{"formula": "H-transfer step from adsorbed CH₃N to the Cu(111) surface, CH₃N* → CH₂N* + H*", "xc": "r²SCAN+rVV10//rev-vdW-DF2", "remark": "the same calculation in rev-vdW-DF2 missed its lab check", "forward activation barrier from the adsorbed reactant [eV]": 1.00}
{"formula": "SrNi2P4", "sg": "Fddd", "case": "r2SCAN structure, axes a < b < c", "xc": "HSE06 + Boltzmann transport with a constant relaxation time", "remark": "the same calculation in r2SCAN missed its lab check on Hall coefficients for a constant mean free path", "ordinary low-field Hall coefficient R_H for B ∥ a at 295 K (negative for electrons) [×10⁻¹⁰ m³/C]": 1.28, "normal Hall coefficient at 295 K (low field along b, negative for n-type conduction) [×10⁻¹⁰ m³/C]": -5.96, "ordinary Hall resistivity per unit field ρ_H/B at 295 K for weak B along c (negative for electron-like conduction) [×10⁻¹⁰ m³/C]": 6.00, "directionally averaged low-field Hall coefficient R_0 at T = 295 K [×10⁻¹⁰ m³/C]": 0.441}
{"formula": "H atom transfer from adsorbed SiHOH to the Si-terminated Mo₅Si₃(110) surface, leaving SiOH*", "xc": "rev-vdW-DF2", "remark": "not checked against measurements", "energy change of the surface reaction, each species adsorbed on its own [eV]": -0.30}
{"formula": "the reaction W((CH3)3CN)* + O* → W(CH3C(CH2)(CH3)N)* + OH* on W(110)", "xc": "harmonic transition-state theory on r²SCAN+rVV10//rev-vdW-DF2", "remark": "the same calculation in rev-vdW-DF2 missed its lab check on barriers; a bond is so stretched that an adsorbate may be little more than its pieces; a ligand is bound by another atom than usual; the barrier may be far too high, as the path may not begin at the reactant's lowest pose", "log10(k_f/s⁻¹) at 200 °C, per site at unit coverages": -9.5, "log10(k_f/s⁻¹) at 300 °C, per site at unit coverages": -5.6, "log10(k_f/s⁻¹) at 400 °C, per site at unit coverages": -2.9}